DFT results

When Zn20Os2U (space group No. 227) is calculated with DFT-r2SCAN, the volume per atom is 15 Å³ per atom.